{"formula": "Ce-doped tetragonal Hf0.5Zr0.5O2 (P42/nmc) with 6.25% of the cation sites substituted", "case": "in-plane lattice fixed to the polar phase's (001) plane at 0% biaxial strain, most stable orientation of this phase, one Hf15Zr15Ce2O64 special quasirandom structure", "xc": "r2SCAN+rVV10", "remark": "not checked against measurements", "orientationally averaged ε_∞": 5.05}
{"formula": "germanium-doped tetragonal ZrO2 (P42/nmc) at 6.25% cation substitution, dopants stacked in consecutive adjacent cation planes normal to the polar structure's c axis", "case": "variable-cell relaxation to zero stress, Zr30Ge2O64 supercell", "xc": "PBEsol", "remark": "not checked against measurements", "orientationally averaged ε_∞": 5.52}
{"formula": "tetragonal (P42/nmc) Hf0.5Zr0.5O2 with Gd on 18.8% of the cation sites and compensating vacancies on 4.69% of the O sites", "case": "stress-free, one quasi-random Hf13Zr13Gd6O61 cell", "xc": "LDA", "remark": "not checked against measurements; the tetragonal cell is distorted, and is tetragonal only on average; nearer to cubic than to tetragonal", "orientationally averaged ε_∞": 5.19}
{"formula": "Ba-doped, O-deficient tetragonal HfO2 (P42/nmc) with Ba on 3.12% of cation sites and compensating vacancies on 1.56% of O sites", "case": "in-plane lattice fixed to the polar phase's (001) plane at +2% biaxial strain, most stable orientation of this phase, one Hf31BaO63 special quasirandom structure", "xc": "PBEsol", "remark": "not checked against measurements; the tetragonal cell is distorted, and is tetragonal only on average", "orientationally averaged ε_∞": 5.05}
{"formula": "monoclinic (P21/c) ZrO2 with La on 6.25% of the cation sites and Ta on 6.25% of the cation sites", "case": "stress-free, one quasi-random Zr28La2Ta2O64 cell", "xc": "LDA", "remark": "not checked against measurements", "orientationally averaged ε_∞": 5.34}
{"formula": "monoclinic (P21/c) HfO2 with Sn on 3.12% of the cation sites", "case": "stress-free, one quasi-random Hf31SnO64 cell", "xc": "HSE06", "remark": "not checked against measurements", "orientationally averaged ε_∞": 4.26}
{"formula": "monoclinic (P21/c) ZrO2 with Gd on 6.25% of the cation sites, Ga on 6.25% of the cation sites and compensating vacancies on 3.12% of the O sites", "case": "stress-free, one quasi-random Zr28Gd2Ga2O62 cell", "xc": "LDA", "remark": "not checked against measurements", "orientationally averaged ε_∞": 5.14}
{"formula": "monoclinic (P21/c) HfO2 with Ce on 6.25% of cation sites, the dopants filling adjacent cation planes in turn, normal to the polar phase's b axis", "case": "variable-cell relaxation to zero stress, Hf30Ce2O64 supercell", "xc": "r2SCAN", "remark": "not checked against measurements", "orientationally averaged ε_∞": 4.68}
{"formula": "polar orthorhombic (Pca21) Hf0.5Zr0.5O2 with Ga on 6.25% of the cation sites and Ta on 6.25% of the cation sites", "case": "cell and ions relaxed to zero stress, single Hf14Zr14Ga2Ta2O64 SQS cell", "xc": "PBEsol", "remark": "not checked against measurements", "orientationally averaged ε_∞": 5.36}
{"formula": "Ca-doped, O-deficient tetragonal HfO2 (P42/nmc) with Ca on 3.12% of cation sites and compensating vacancies on 1.56% of O sites", "case": "in-plane lattice fixed to the polar phase's (111) plane at -3% biaxial strain, most stable orientation of this phase, one Hf31CaO63 special quasirandom structure", "xc": "LDA", "remark": "not checked against measurements; the tetragonal cell is distorted, and is tetragonal only on average", "orientationally averaged ε_∞": 4.96}
{"formula": "monoclinic Hf0.5Zr0.5O2 (P21/c) alloyed with Y and Ta at 6.25% and 6.25% of the metal sites, respectively", "case": "cell and ions relaxed to zero stress, single Hf14Zr14Y2Ta2O64 SQS cell", "xc": "PBEsol", "remark": "not checked against measurements", "orientationally averaged ε_∞": 5.14}
{"formula": "Nd-doped monoclinic ZrO2 (P21/c) with Nd on 18.8% of cation sites and charge-compensating vacancies on 4.69% of O sites", "case": "cell and ions relaxed to zero stress, single Zr26Nd6O61 SQS cell", "xc": "PBEsol", "remark": "not checked against measurements", "orientationally averaged ε_∞": 5.08}
{"formula": "polar Pca2₁ phase of HfO2 with 9.38 cat.% Mn and compensating vacancies on 4.69% of O sites", "case": "cell and ions relaxed to zero stress, single Hf29Mn3O61 SQS cell", "xc": "PBEsol", "remark": "not checked against measurements; the polar phase is strongly distorted", "orientationally averaged ε_∞": 5.14}
{"formula": "tetragonal P42/nmc phase of HfO2 with Al (6.25% of cation sites) and Y (6.25% of cation sites), charge-balanced by vacancies on 3.12% of the O sublattice", "case": "cell and ions relaxed to zero stress, single Hf28Al2Y2O62 SQS cell", "xc": "r2SCAN+rVV10", "remark": "not checked against measurements; the tetragonal cell is distorted, and is tetragonal only on average", "orientationally averaged ε_∞": 4.56}
{"formula": "Ti-doped tetragonal ZrO2 (P42/nmc) with 18.8% of the cation sites substituted", "case": "cell and ions relaxed to zero stress, single Zr26Ti6O64 SQS cell", "xc": "r2SCAN", "remark": "not checked against measurements; the tetragonal cell is distorted, and is tetragonal only on average", "orientationally averaged ε_∞": 5.24}
{"formula": "undoped tetragonal ZrO2 (P42/nmc) with charge-uncompensated vacancies on 1.56% of O sites", "case": "lattice-matched to the (111) plane of the polar phase at -2% biaxial strain, in its own lowest-energy orientation, Zr32O63 supercell", "xc": "LDA", "remark": "not checked against measurements", "orientationally averaged ε_∞": 5.88}